First-principles data

When the Ti-terminated rock-salt TiN(111) / MnP-type NiSi(010) junction (bottom-up sequence, lattice matching 15:4 (surface cells), largest strain 3%, in-plane rotation of close-packed rows 6° per successive crystal) is calculated with r²SCAN (remark: an idealized interface), the net Bader charge per area of the lower TiN is 7.1 e/nm² and the net Bader charge per area of the upper NiSi is -7.1 e/nm².

We ran r²SCAN (VASP) on substitutional Nb on the Sc sublattice at an anti-phase boundary on (111) in ScAl3 [Pm-3m] (R = 1/2[1-10]) and found that its relaxation volume (far from the fault) is -7.0 Å³.

We ran GGA-PBEsol on the 12-formula-unit anatase TiO2 cell containing 2 In_Ti and 1 oxygen vacancy (V_O) (lowest in energy of the arrangements tried, relaxed to σij = 0, P1 space group, ideal anatase frame with a ≤ b, one domain, fixed-strain response at 0 K) (remark: the same calculation in r2SCAN+rVV10 missed its lab check) and found that its mean static permittivity is 34.7, its static permittivity along a is 41.5, its static permittivity along b is 39.9 and its static permittivity along c is 22.7.

We ran LAK on r²SCAN geometries on an O atom (neighbours Zn at 1.99 Å (which has 3 O), Zn at 2.05 Å (3 O), In at 2.16 Å (5 O), In at 2.17 Å (5 O); 2.8 Å from the defect) at an O vacancy (charge 0; the missing O was bonded to 1 In and 3 Zn; nearest metals Zn at 1.6 Å, In at 1.6 Å, Zn at 2.3 Å, Zn at 3.0 Å and Zn at 3.1 Å) in low-density non-crystalline InGaZnO4 (mass density 4.75 g/cm³) (remark: such values missed their lab check; a learned potential made the glass; includes a lasting rearrangement of the glass) and found that its quadrupole coupling C_Q of ¹⁷O is -2.75 MHz and its field-gradient asymmetry η is 0.82.